DFT results

rhombohedral CaNiO3 [R-3c] was studied in r2SCAN+U, where its unscreened Drude plasma frequency ħω_p equals 1.08 eV, its minimum unscreened plasma energy over polarizations equals 1.01 eV, its lowest plasmon energy equals 4.38 eV, its optical transparency window width ΔE above the plasmon equals 0.00 eV, its absorptance averaged over the solar spectrum in the opaque limit equals 56 % and its daylight transmittance of a 10 nm film equals 44 %.
Within r2SCAN meta-GGA, tetragonal Pd4Ag4Au5 [I4/m] is found to have an unscreened Drude plasma frequency ħω_p of 5.30 eV, a minimum unscreened plasma energy over polarizations of 5.05 eV, a plasmonic figure of merit −ε′/ε″ at 633 nm of 0.63, an absorptance averaged over the solar spectrum in the opaque limit of 31 %, a daylight transmittance of a 10 nm film of 30 % and a hyperbolic spectral bandwidth Δ(ħω) of 0.00 eV.
Ca4Al2Sn5 [P2/m] was studied in r2SCAN meta-GGA, where its unscreened Drude plasma frequency ħω_p equals 3.25 eV, its minimum unscreened plasma energy over polarizations equals 2.88 eV, its lowest plasmon energy equals 12.32 eV, its plasmonic figure of merit −ε′/ε″ at 633 nm equals 0.02, its absorptance averaged over the solar spectrum in the opaque limit equals 47 % and its daylight transmittance of a 10 nm film equals 24 %.
Within r2SCAN meta-GGA, Mg4IrPdIn2 [P-6m2] is found to have an unscreened Drude plasma frequency ħω_p of 5.62 eV, a minimum unscreened plasma energy over polarizations of 4.31 eV, a lowest plasmon energy of 13.04 eV, a plasmonic figure of merit −ε′/ε″ at 633 nm of 0.50, an absorptance averaged over the solar spectrum in the opaque limit of 37 % and a daylight transmittance of a 10 nm film of 33 %.